Task: estimate the transition-state theory on rev-vdW-DF2//r²SCAN+rVV10 result for the reaction [C6H5N]H* + SiH2(NEt2)2 → [C6H5N]SiH2(NEt2)* + HNEt2 (SiH2(NEt2)2 = bis(diethylamino)silane) at a full inhibitor layer of aniline (bound by aniline → C6H6N* + ½ H2; 5.4 per nm²), less one molecule per cell, on bare Cu(111) (1.48 nm² cell, gas at 10 Pa) (remark: not checked against measurements; a higher saddle may lie on the way; an unconfirmed saddle; with estimated vibrations).
Answer: log10 of the first-order rate constant for reaction of the adsorbed species, in s⁻¹, at 250 °C -10.6

Q: What does transition-state theory on r²SCAN+rVV10 give for H2 adsorbed on amorphous Al2O3 with 7.2 OH per nm², carrying the product of O-H* + MoCp2H2 → O-MoH2(C5H5)* + CpH (1.11 nm² supercell) (remark: not checked against measurements; one patch of a glass that a learned potential made; the slab has a lower form)?
A: The Arrhenius activation energy E$_a$,des for desorption of the intact molecule, T = 250 °C is 0.01 eV, the log10 of the attempt frequency for molecular desorption in s⁻¹ at 250 °C is 12.8, the log10 of the molecular desorption rate constant in s⁻¹ at 150 °C is 12.6, the log10 of the molecular desorption rate constant in s⁻¹ at 250 °C is 12.7, the log10 of the molecular desorption rate constant in s⁻¹ at 350 °C is 12.7 and the log10 of the molecular desorption rate constant in s⁻¹ at 450 °C is 12.7.

Q: What does transition-state theory on ωB97M-V//r²SCAN+rVV10 give for the reaction Hf(NEtMe)4 → HfC12H32N4(H)* (in which the surface's O-H bond parts, with what it took from the surface in brackets; Hf(NEtMe)4 = tetrakis(ethylmethylamido)hafnium) on a-HfO$_2$ (6.7 OH/nm²) (surface cell area 1.19 nm², p = 10 Pa) (remark: r2SCAN+rVV10 missed its lab check on sticking probabilities; crowded by its periodic images; includes a rearrangement of the surface; one patch of a glass that a learned potential made; the product can fall back, so it assumes a further step that takes 1 s; with estimated vibrations)?
A: The log10 of the site-normalised net rate (s⁻¹) at 150 °C, parallel reactions not considered is 4.0, the log10 of the site-normalised net rate (s⁻¹) at 250 °C, parallel reactions not considered is 4.1, the log10 of the site-normalised net rate (s⁻¹) at 350 °C, parallel reactions not considered is 4.0 and the log10 of the site-normalised net rate (s⁻¹) at 450 °C, parallel reactions not considered is 2.1.

Task: estimate the transition-state theory on optB88-vdW//r²SCAN+rVV10 result for the reaction C2H5O* → C2H4 + O* + H* at a full inhibitor layer of ethanol (bound by EtOH → C2H5O* + ½ H2; 6.7 per nm²) on bare TiN(100) surface (1.78 nm² supercell) (remark: r2SCAN+rVV10 missed its lab check on layers' densities and losses; with estimated vibrations).
Answer: Arrhenius activation energy in the forward direction at 250 °C 2.06 eV, log10 k$_{fwd}$ (k$_{fwd}$ in s⁻¹) at 250 °C -6.9, log10 of the reverse rate constant in s⁻¹ at 250 °C 8.1, activation energy from the local Arrhenius slope for gaseous product desorption at 250 °C 0.33 eV and 250 °C desorption rate constant of the gaseous product, as log10(k/s⁻¹) 13.0

Q: What does transition-state theory on optB88-vdW//r²SCAN+rVV10 give for the reaction HfCp(NMe2)3 → Hf(C5H5)(NMe2)2* + NMe2* (HfCp(NMe2)3 = (cyclopentadienyl)tris(dimethylamido)hafnium) at a full inhibitor layer of benzenethiol (bound by PhSH → C6H5S* + ½ H2; 1.9 per nm²) on clean Ru(0001) (surface cell area 1.57 nm², p = 10 Pa) (remark: not checked against measurements; the inhibitors move aside, over an unknown barrier; with estimated vibrations)?
A: The log10 of the first-order rate constant for reaction of the adsorbed species, in s⁻¹, at 250 °C is -11.3.

Q: What does transition-state theory on optB88-vdW//r²SCAN+rVV10 give for the reaction O-H* + Ru(EtCp)(dmpd) → O-Ru(EtCp)* + Hdmpd (Ru(EtCp)(dmpd) = (2,4-dimethylpentadienyl)(ethylcyclopentadienyl)ruthenium) at a full inhibitor layer of (dimethylamino)trimethylsilane (bound by SiMe3(NMe2) + H* → SiC3H9* + C2H7N; 2.8 per nm²), less one molecule per cell, on a-SiO$_2$ (4.1 OH/nm²) (surface cell area 1.45 nm², p = 10 Pa) (remark: not checked against measurements; from a constrained structure, not a true saddle; one patch of a glass that a learned potential made; the slab has a lower form; the top may be a constrained point on the way into the layer; with estimated vibrations)?
A: The log10 of the site-normalised net rate (s⁻¹) at 150 °C, parallel reactions not considered is -11.9, the log10 of the site-normalised net rate (s⁻¹) at 250 °C, parallel reactions not considered is -10.1 and the log10 of the site-normalised net rate (s⁻¹) at 350 °C, parallel reactions not considered is -8.8.

Task: estimate the r²SCAN+rVV10 result for MoCl5 adsorbed on a full inhibitor layer of butanethiol (bound by BuSH → C4H9S* + ½ H2; 5.3 per nm²) on tungsten (110) surface with an ordered (2×1) oxygen adlayer in three-fold hollows at half-monolayer coverage (1.70 nm² supercell) (remark: the adsorbed precursor is ionized, so this holds only at about one per cell).
Answer: shortest distance from the molecule's Cl to an inhibitor's H 2.81 Å, precursor Mo height above the top non-hydrogen atom of the undisturbed layer 1.9 Å and net Bader charge of the adsorbed molecule -0.68 e

Q: What does r²SCAN+rVV10 give for tricarbonyl(2,3-dimethylbutadiene)ruthenium adsorbed on Cl/NH-terminated β-Si$_3$N$_4$(0001) (6.0 Cl nm⁻², 6.0 NH nm⁻²) (1.50 nm² supercell)?
A: The minimum O(molecule)–Cl(surface) distance is 3.17 Å and the net Bader charge of the adsorbed molecule is -0.01 e.